## a 5-atom Mn cluster on Ta(110), lowest flat-lying form
r²SCAN+rVV10 results
remark: its magnetic state differs between methods
minimum Mn–Mn distance within the cluster: 2.88 Å
shortest bond length to surface Ta: 2.61 Å
net atomic charge summed over the cluster, Bader method: -0.31 e
cluster net spin magnetic moment from Hirshfeld analysis: 20.7 Bohr magnetons
cluster adhesion energy referenced to the unrelaxed gas-phase cluster in its supported shape (positive means bound): 13.87 eV